At the r²SCAN level, an O atom (bonded to 1 In and 2 Ga; 3.31 Å from the defect) at an O vacancy (charge 0; the missing O was bonded to 2 Ga and 1 Zn; nearest metals Ga at 2.3 Å, Zn at 2.7 Å, Ga at 3.1 Å, Ga at 3.2 Å and Zn at 3.5 Å) in amorphous InGaZnO4 (remark: such values missed their lab check; a learned potential made the glass; includes a lasting rearrangement of the glass) shows a NQCC C_Q for ¹⁷O of 5.13 MHz and an asymmetry parameter η of the electric field gradient tensor of 0.17.
At the LAK on r2SCAN geometries level, an O atom (bonded to 2 In and 2 Ga; 2.69 Å from the defect) at interstitial H (charge -1; as H on metal; nearest metals Ga at 1.7 Å, In at 1.9 Å, Zn at 2.2 Å, Ga at 3.0 Å and In at 3.4 Å) in amorphous InGaZnO_x (In/Ga/Zn molar ratio 3/1/2) (remark: such values missed their lab check; a learned potential made the glass; the structure isn't a minimum in HSE06; usually not the lowest form at this charge) shows a NQCC C_Q for ¹⁷O of -3.11 MHz.
According to LAK on r2SCAN geometries, an O atom (bonded to 2 In, 1 Ga and 1 Zn; 3.76 Å from the defect) at interstitial H (charge -1; as H on metal; nearest metals Ga at 1.6 Å, In at 2.1 Å, Ga at 2.9 Å, Ga at 3.3 Å and Ga at 3.7 Å) in amorphous In-Ga-Zn oxide (In:Ga:Zn = 2:1:1) (remark: such values missed their lab check; a learned potential made the glass; usually not the lowest form at this charge; includes a lasting rearrangement of the glass) has a NQCC C_Q for ¹⁷O of -1.92 MHz.
According to r²SCAN, an O atom (bonded to 3 In and 1 Zn at 1.99 to 2.41 Å) in amorphous InGaZnO_x (In/Ga/Zn molar ratio 1/1/4) (no defects, quench #1) (remark: such values missed their lab check; a learned potential made the glass) has a NQCC C_Q for ¹⁷O of -2.28 MHz and an asymmetry parameter η of the electric field gradient tensor of 0.87.
According to LAK on r2SCAN geometries, an O atom (bonded to 4 In; 3.74 Å from the defect) at interstitial H (charge -1; as a hydroxyl; nearest metals In at 2.6 Å, In at 2.7 Å, In at 3.0 Å, In at 3.1 Å and In at 3.2 Å) in amorphous In2O3 (remark: such values missed their lab check; a learned potential made the glass; it may ionize in a larger cell; metals trap two of the electrons, and in HSE06 such forms are almost never as stable as charge +1; includes a lasting rearrangement of the glass) has a NQCC C_Q for ¹⁷O of -2.27 MHz.
At the r²SCAN level, an O atom (bonded to 1 In, 2 Ga and 1 Zn at 1.84 to 2.25 Å) in amorphous In-Ga-Zn oxide (In:Ga:Zn = 1:2:1) (defect-free, quenched sample 3) (remark: such values missed their lab check; a learned potential made the glass) shows a NQCC C_Q for ¹⁷O of 2.51 MHz and an asymmetry parameter η of the electric field gradient tensor of 0.79.
At the HSE06 on r2SCAN geometries level, an O atom (bonded to 1 In, 1 Ga and 2 Zn; 3.79 Å from the defect) at interstitial H (charge -1; as H on metal; nearest metals Ga at 1.7 Å, Zn at 1.8 Å, Ga at 2.2 Å, Ga at 2.6 Å and In at 3.5 Å) in amorphous In-Ga-Zn oxide (In:Ga:Zn = 1:3:6) (remark: such values missed their lab check; a learned potential made the glass; usually not the lowest form at this charge) shows a NQCC C_Q for ¹⁷O of 1.74 MHz.
At the r²SCAN level, an O atom (bonded to 3 In at 2.03 to 2.13 Å) in amorphous InZnO_x (In/Zn = 2/1) (no defects, quench #1) (remark: such values missed their lab check; a learned potential made the glass) shows a NQCC C_Q for ¹⁷O of 3.75 MHz and an asymmetry parameter η of the electric field gradient tensor of 0.35.
At the HSE06 on r2SCAN geometries level, an O atom (bonded to 1 In and 3 Zn; 3.82 Å from the defect) at interstitial H (charge +1; as a hydroxyl; nearest metals Zn at 2.5 Å, Zn at 2.6 Å, In at 2.6 Å, In at 2.6 Å and Zn at 2.8 Å) in amorphous InZnO_x (In/Zn = 1/2) (remark: such values missed their lab check; a learned potential made the glass) shows a NQCC C_Q for ¹⁷O of 2.09 MHz.
According to LAK on r2SCAN geometries, an O atom (bonded to 1 In and 2 Zn at 1.89 to 2.10 Å) in amorphous InZnO_x (In/Zn = 1/3) (no defects, quench #2) (remark: such values missed their lab check; a learned potential made the glass) has a NQCC C_Q for ¹⁷O of 4.61 MHz.
According to r²SCAN, an O atom (bonded to 1 In and 2 Ga at 1.85 to 2.08 Å) in amorphous In-Ga oxide (In:Ga = 1:2) (defect-free, quenched sample 2) (remark: such values missed their lab check; a learned potential made the glass) has a NQCC C_Q for ¹⁷O of 5.23 MHz and an asymmetry parameter η of the electric field gradient tensor of 0.62.
At the HSE06 on r2SCAN geometries level, an O atom (bonded to 3 Ga; 3.56 Å from the defect) at interstitial H (charge -1; as H on metal; nearest metals Ga at 1.7 Å, In at 1.7 Å, Ga at 2.6 Å, In at 2.9 Å and In at 3.4 Å) in amorphous In-Ga oxide (In:Ga = 3:1) (remark: such values missed their lab check; a learned potential made the glass; usually not the lowest form at this charge; includes a lasting rearrangement of the glass) shows a NQCC C_Q for ¹⁷O of 3.92 MHz.
According to HSE06 on r2SCAN geometries, an O atom (bonded to 3 Ga; 2.69 Å from the defect) at interstitial H (charge -1; as a hydroxyl; nearest metals Ga at 2.4 Å, Ga at 2.7 Å, Ga at 2.8 Å, Ga at 2.9 Å and Ga at 3.1 Å) in Ga2O3 with an amorphous structure (remark: such values missed their lab check; a learned potential made the glass; metals trap two of the electrons, and in HSE06 such forms are almost never as stable as charge +1) has a NQCC C_Q for ¹⁷O of 5.10 MHz.
According to HSE06 on r2SCAN geometries, an O atom (bonded to 1 In and 3 Zn at 1.97 to 2.11 Å) in amorphous InZnO_x (In/Zn = 1/1) (no defects, quench #2) (remark: such values missed their lab check; a learned potential made the glass) has a NQCC C_Q for ¹⁷O of -4.53 MHz.
At the HSE06 on r2SCAN geometries level, an O atom (bonded to 2 In and 1 Zn; 3.87 Å from the defect) at an O vacancy holding one H (charge -1; as H on metal; the missing O was bonded to 1 In, 1 Ga and 1 Zn; nearest metals In at 1.7 Å, In at 2.0 Å, In at 2.3 Å, Zn at 2.3 Å and Zn at 3.7 Å) in amorphous InGaZnO_x (In/Ga/Zn molar ratio 5/1/6) (remark: such values missed their lab check; a learned potential made the glass; the structure isn't a minimum in HSE06; metals trap two of the electrons, and in HSE06 such forms are almost never as stable as charge +1) shows a NQCC C_Q for ¹⁷O of 5.60 MHz.
According to r²SCAN, an O atom (neighbours Ga at 1.86 Å (which has 4 O), Zn at 2.09 Å (3 O), In at 2.12 Å (6 O), Zn at 2.13 Å (4 O); 3.5 Å from the defect) at an O vacancy (charge 0; the missing O was bonded to 3 In and 1 Zn; nearest metals In at 1.8 Å, Zn at 1.8 Å, In at 2.2 Å, In at 2.9 Å and Zn at 3.7 Å) in amorphous In-Ga-Zn oxide (In:Ga:Zn = 1:1:2) (remark: such values missed their lab check; a learned potential made the glass; the sign means little, as η is near 1) has a NQCC C_Q for ¹⁷O of -2.02 MHz and an asymmetry parameter η of the electric field gradient tensor of 0.83.
According to LAK on r2SCAN geometries, an O atom (bonded to 2 Ga and 1 Zn; to 1 In, 2 Ga and 1 Zn without the defect; 1.71 Å from the defect) at an O vacancy holding two H (charge +2; as one H on metal and a hydroxyl; the missing O was bonded to 1 Ga and 3 Zn; nearest metals Ga at 1.7 Å, Zn at 2.1 Å, Zn at 2.2 Å, Zn at 2.7 Å and Ga at 3.0 Å) in amorphous In-Ga-Zn oxide (In:Ga:Zn = 1:3:2) (remark: such values missed their lab check; a learned potential made the glass; includes a lasting rearrangement of the glass) has a NQCC C_Q for ¹⁷O of 3.05 MHz.
According to r²SCAN, an O atom (bonded to 3 In and 1 Ga; 3.96 Å from the defect) at interstitial H (charge +1; as a hydroxyl; nearest metals In at 2.6 Å, In at 2.8 Å, In at 2.9 Å, In at 3.0 Å and Ga at 3.1 Å) in amorphous In-Ga-Zn oxide (In:Ga:Zn = 2:2:1) (remark: such values missed their lab check; a learned potential made the glass) has a NQCC C_Q for ¹⁷O of 3.22 MHz and an asymmetry parameter η of the electric field gradient tensor of 0.55.
According to LAK on r2SCAN geometries, an O atom (bonded to 3 Ga; 2.95 Å from the defect) at interstitial H (charge -1; as a hydroxyl; nearest metals Ga at 2.5 Å, Ga at 2.6 Å, Ga at 2.6 Å, Ga at 2.7 Å and Ga at 2.8 Å) in amorphous GaZnO_x (Ga/Zn = 5/1) (remark: such values missed their lab check; a learned potential made the glass; metals trap two of the electrons, and in HSE06 such forms are almost never as stable as charge +1) has a NQCC C_Q for ¹⁷O of 5.13 MHz.
According to HSE06 on r2SCAN geometries, an O atom (bonded to 3 In and 1 Ga; 3.61 Å from the defect) at an O vacancy holding one H (charge -1; as H on metal; the missing O was bonded to 3 In; nearest metals In at 1.8 Å, In at 1.9 Å, In at 2.1 Å, Ga at 3.5 Å and In at 3.7 Å) in amorphous InGaZnO_x (In/Ga/Zn molar ratio 3/1/1) (remark: such values missed their lab check; a learned potential made the glass; it may ionize in a larger cell; metals trap two of the electrons, and in HSE06 such forms are almost never as stable as charge +1) has a NQCC C_Q for ¹⁷O of 1.95 MHz.
At the HSE06 on r2SCAN geometries level, an O atom (bonded to 4 Zn; 3.08 Å from the defect) at an O vacancy holding two H (charge +2; as one H on metal and a hydroxyl; the missing O was bonded to 1 Ga and 3 Zn; nearest metals Ga at 1.9 Å, Zn at 1.9 Å, Zn at 2.1 Å, Zn at 2.8 Å and Zn at 3.3 Å) in amorphous GaZnO_x (Ga/Zn = 1/2) (remark: such values missed their lab check; a learned potential made the glass) shows a NQCC C_Q for ¹⁷O of 2.14 MHz.
At the LAK on r2SCAN geometries level, an O atom (bonded to 1 In and 2 Ga at 1.83 to 2.15 Å) in amorphous InGaZnO_x (In/Ga/Zn molar ratio 1/4/1) (no defects, quench #2) (remark: such values missed their lab check; a learned potential made the glass) shows a NQCC C_Q for ¹⁷O of 4.47 MHz.
According to LAK on r2SCAN geometries, an O atom (bonded to 1 Ga and 3 Zn at 1.91 to 2.08 Å) in amorphous Ga-Zn oxide (Ga:Zn = 1:5) (defect-free, quenched sample 1) (remark: such values missed their lab check; a learned potential made the glass) has a NQCC C_Q for ¹⁷O of 1.95 MHz.
At the r²SCAN level, an O atom (bonded to 2 In, 1 Ga and 1 Zn; 2.50 Å from the defect) at an O vacancy holding one H (charge -1; as H on metal; the missing O was bonded to 3 In and 1 Zn; nearest metals In at 2.2 Å, In at 2.2 Å, Zn at 2.3 Å, In at 2.3 Å and Ga at 3.2 Å) in amorphous InGaZnO_x (In/Ga/Zn molar ratio 4/2/3) (remark: such values missed their lab check; a learned potential made the glass; it may ionize in a larger cell; metals trap two of the electrons, and in HSE06 such forms are almost never as stable as charge +1) shows a NQCC C_Q for ¹⁷O of -2.51 MHz and an asymmetry parameter η of the electric field gradient tensor of 0.86.